Simulation summary

r2SCAN+rVV10 run on amorphous HfO2 with 6.7 OH per nm², reaction O-H* + ZnEt2 → O-ZnEt* + C2H6 (ZnEt2 = diethylzinc) at a full inhibitor layer of (dimethylamino)trimethylsilane (bound by SiMe3(NMe2) + H* → SiC3H9* + C2H7N; 2.5 per nm²), less one molecule per cell,, 1.19 nm² cell (remark: one patch of a glass that a learned potential made) finished: net Bader charge of the reacting O atom at the TS = -1.33 e, net Bader charge of the reacting H atom at the TS = 0.45 e, net Bader charge of the reacting Zn atom at the TS = 0.97 e, net Bader charge of the reacting C atom at the TS = -0.38 e
r2SCAN+rVV10 run on a-SiO2 slab with 4.1 surface OH per nm², reaction O-H* + HfCl4 → O-HfCl3* + HCl at a full inhibitor layer of (dimethylamino)dimethyl(3,3,3-trifluoropropyl)silane (bound by SiMe2(C2H4CF3)(NMe2) + H* → SiC5H10F3* + C2H7N; 2.1 per nm²), 1.45 nm² cell (remark: one patch of a glass that a learned potential made; the slab has a lower form) finished: net Bader charge of the reacting O atom at the TS = -1.49 e, net Bader charge of the reacting H atom at the TS = 0.47 e, net Bader charge of the reacting Hf atom at the TS = 2.48 e, net Bader charge of the reacting Cl atom at the TS = -0.46 e
r2SCAN+rVV10 run on a-Al2O3 slab with 7.2 surface OH per nm², reaction O-H* + MoO2Cl2 → O-MoO2Cl* + HCl at a full inhibitor layer of butylsilane (bound by SiH3(nBu) + H* → SiC4H11* + H2; 2.7 per nm²), less one molecule per cell,, 1.11 nm² cell (remark: an unconfirmed saddle; one patch of a glass that a learned potential made; the slab has a lower form) finished: net Bader charge of the reacting O atom at the TS = -1.46 e, net Bader charge of the reacting H atom at the TS = 0.48 e, net Bader charge of the reacting Mo atom at the TS = 2.60 e, net Bader charge of the reacting Cl atom at the TS = -0.59 e